Calculated properties

When the reaction AlH2(iPr-amd)* → AlH(iPr-amd)* + H* on Al/Co-terminated CoAl(110) (iPr-amd: N,N'-diisopropylacetamidinate) is calculated with RPBE//rev-vdW-DF2, the barrier height from the adsorbed reactant to the transition state is 0.04 eV and the transition-state energy referenced to the vapour-phase reactant is -2.49 eV.

We ran r2SCAN+rVV10 on the etch step HCl(g) → Cl (on 1 Ga) + H (on 1 As) (HCl splitting its H-Cl bond, starting over Ga and As) on uncovered In0.5Ga0.5As (110) crystal face (1.46 nm² cell) (remark: not checked against measurements; no saddle was found; the alloy is an ordered stand-in; the barrier from the intact adsorbed state is unknown) and found that its activation energy barrier with the start of the path taken as zero is 0.00 eV.

When C-site B at the C-core 30° partial (Shockley type, basal plane) in hexagonal carborundum (space group P63mc) (4H polytype, Burgers vector 1/3⟨1-100⟩, line along ⟨11-20⟩, glide plane (0001), core structure: glide set, with its core atoms paired along the line, one defect per 12.3 Å of line) is calculated with r²SCAN (remark: not checked against measurements), the charge transition level ε(0/-1) at the dislocation core, relative to the bulk VBM is 0.92 eV and the (0/-1) transition level above the bulk valence band maximum for the defect in bulk material is 0.35 eV.

We ran r2SCAN+rVV10//rev-vdW-DF2 on cleavage of a bond to H in SiHN(C(CH3)(NCH3))(CH3)* forming SiN(C(CH3)(NCH3))(CH3)* and H* on ruthenium (10-15) (remark: the same calculation in rev-vdW-DF2 missed its lab check) and found that its barrier height from the adsorbed reactant to the transition state is 0.04 eV.

When the reaction O-SiHCl2* + H → O-SiCl2* + H2 (hydrogen abstraction by a radical; following O-H* + SiHCl3 → O-SiHCl2* + HCl; the grafted Si is bonded to one O of the surface) on hydroxylated α-cristobalite SiO2(101) (single silanols, 4.9 OH/nm²) (1.63 nm² cell) is calculated with rev-vdW-DF2//r2SCAN+rVV10 (remark: not checked against measurements), the ΔE‡ relative to the adsorbed reactants is -0.01 eV, the E(TS) − E(separated reactants) is -0.03 eV, the reverse energy barrier from the product state before desorption is 0.79 eV and the overall kinetic barrier (largest E_later − E_earlier over all pairs of states, counting desorption) is 0.08 eV.

When the reaction Ru(acac)2(CO)2 → Ru(acac)(CO)2* + acac* (Ru(acac)2(CO)2 = bis(acetylacetonato)dicarbonylruthenium) on OH-terminated a-WO3 (4.1 OH/nm²) as a model for tungsten native oxide (1.46 nm² cell) is calculated with optB88-vdW//r2SCAN+rVV10 (remark: r2SCAN+rVV10 missed its lab check on barriers; one patch of a glass that a learned potential made), the energy barrier with respect to the adsorbed state is 2.29 eV and the transition-state energy referenced to the reactants at infinite separation is 0.80 eV.

We ran BEEF-vdW on rescaled rev-vdW-DF2 geometries on outward diffusion of O at the Al(111) surface (2.0 O atoms/nm², from its most stable site up to 2.15 Å deep to that on the surface) and found that its overall ΔE‡ (no ZPE correction) is 1.06 eV.

We ran optB88-vdW//rev-vdW-DF2 on the reaction Co(CH2CHCH2)* → Co* + CH2CHCH2* on Co/Si-terminated CoSi(100) precovered with 15.4 Si per nm² (1.17 nm² cell) (remark: the same calculation in rev-vdW-DF2 missed its lab check on clean surfaces' barriers; the surface itself rearranges; the layer rearranges into a higher form than its reference, and a lower one may exist) and found that its barrier height from the adsorbed reactant to the transition state is 0.95 eV, its reverse barrier referenced to the products adsorbed separately is 2.20 eV and its change in transition-state energy from the clean surface, with both energies relative to the gas is -1.04 eV.

We ran rev-vdW-DF2 on CHNH2 adsorbed on Cu(111) and found that its total net Bader charge summed over the adsorbate atoms is -0.04 e, its Δφ on adsorption at 0.9 nm² per adsorbate is -1.15 eV and its highest adsorbate normal-mode frequency (harmonic approximation) is 3482 1/cm.

When the aqueous cleavage of the Si-As bond of Si(OH)3-AsH2 (a cluster model of arsenic-doped silicon) by water (3 further explicit waters, in pure water, associative path) is calculated with ωB97M-V/SMD//B3LYP-D4 (remark: this method missed its lab check), the gas-phase electronic contribution to ΔG‡ at 25 °C is 71.3 kJ mol⁻¹, the continuum solvation component of the Gibbs free energy barrier at 25 °C is -33.6 kJ mol⁻¹, the zero-point correction to the Gibbs free energy barrier at 25 °C is -2.1 kJ mol⁻¹, the thermal enthalpy contribution to ΔG‡ at 25 °C is 2.9 kJ mol⁻¹ and the entropy term (-TΔS) of the free energy barrier at 25 °C is 34.4 kJ mol⁻¹.

When wurtzite AlN doped with 33.3% Er on the cation sites (stress-free, one quasi-random Al32Er16N48 cell) is calculated with r2SCAN+rVV10, the ε11^S (static, ⊥ c) is 9.80 and the static dielectric constant parallel to c at constant strain, ε∥^S is 12.82.

We ran transition-state theory on r2SCAN+rVV10 on the reaction O-H* + BCl3 → O-BCl2* + HCl on amorphous Si2N2O with 1.7 NH2, 3.4 OH and 3.4 NH per nm² (1.18 nm² cell, gas at 10 Pa) (remark: this method missed its lab check on sticking probabilities; a lower path may exist; a proton moves first, over the path's highest saddle; includes a surface proton's move; its edge-sharing tetrahedra may be unusually reactive; one patch of a glass that a learned potential made; the slab has a lower form) and found that its Arrhenius activation energy at 250 °C, relative to the adsorbed state is 0.23 eV, its log10 A (s⁻¹), reaction from the adsorbed state, 250 °C is 13.3 and its log10[k(250 °C)/s⁻¹] for the adsorbed precursor state reacting is 11.0.